{"formula": "amorphous indium-gallium oxide (3:1 In:Ga)", "case": "Ga atom (neighbours O at 1.82, 1.86 and 1.87 Å; H at 1.55 Å; nearest metal Ga at 3.03 Å; 1.55 Å from the defect) at an O vacancy holding two H (charge 0; as two H on metals; the missing O was bonded to 2 In and 2 Ga; nearest metals Ga at 1.8 Å, In at 2.3 Å, Ga at 2.5 Å, In at 2.6 Å and Ga at 3.5 Å)", "xc": "r2SCAN ΔSCF", "remark": "not checked against measurements; a learned potential made the glass", "Ga 2p XPS binding energy shift vs. the mean over Ga atoms in the defect-free film [eV]": -0.13}
{"formula": "aminated monoclinic HfO2(001) with 3.8 bridging NH2 and 3.8 bridging OH per nm²", "case": "those unreacted O-H bonds that were held in place (1 per cell) around the step N-H* + MoO2Cl2 → N-MoO2Cl* + HCl, supercell cross-section 1.1 nm²", "xc": "finite-field PBEsol", "remark": "not checked against measurements; the product may have lower forms; each bond is taken as a local mode", "summed IR stretch intensity (after the step, E ⊥ surface) [km/mol]": 2}
{"formula": "ferroelectric Pca2_1 Hf0.5Zr0.5O2(001) film sandwiched between Mo(110) electrodes under short-circuit conditions", "case": "8 cation planes thick, ordered alloy, bcc Mo strained to fit the film, abrupt single-domain model, polarization counted from cubic fluorite, polarized from bottom to top, with one added H atom in the top electrode, one per 79 Å², neutral cell, planes counted from the interface that the polarization points away from", "xc": "r2SCAN+rVV10", "remark": "not checked against measurements", "avg. cation Bader charge, cation plane no. 1 [e]": 2.45, "avg. cation Bader charge, cation plane no. 2 [e]": 2.67, "avg. cation Bader charge, cation plane no. 3 [e]": 2.67, "avg. cation Bader charge, cation plane no. 4 [e]": 2.67, "avg. cation Bader charge, cation plane no. 5 [e]": 2.67, "avg. cation Bader charge, cation plane no. 6 [e]": 2.67}
{"formula": "an extra Ir atom in amorphous Zr2Al2O7", "case": "charge -1, mean over cells' lowest sites", "xc": "r2SCAN", "remark": "this method missed its lab check; a learned potential made the glass", "NN distance around Ir [Å]": 2.05}